{"compound": "hexagonal NbS", "space_group": "P6̄m2", "system": "at 300 K", "method": "r²SCAN", "median free path (heat carriers) [nm]": 70, "median speed (heat carriers) [km/s]": 3.3, "median lifetime (heat carriers) [ps]": 21}
{"compound": "monoclinic Ba₃Mg₂As₄", "space_group": "C2/m", "system": "at 300 K", "method": "r²SCAN+rVV10", "median free path (heat carriers) [nm]": 23, "median speed (heat carriers) [km/s]": 2.0, "median lifetime (heat carriers) [ps]": 11}
{"compound": "MgTa2O6", "space_group": "Pmn21", "system": "at 300 K", "method": "r²SCAN", "median free path (heat carriers) [nm]": 14, "median speed (heat carriers) [km/s]": 2.9, "median lifetime (heat carriers) [ps]": 4.4}
{"compound": "orthorhombic Ba₂FeSbS₅", "space_group": "Pnma", "system": "at 300 K", "method": "r²SCAN+rVV10", "median free path (heat carriers) [nm]": 30, "median speed (heat carriers) [km/s]": 2.0, "median lifetime (heat carriers) [ps]": 15}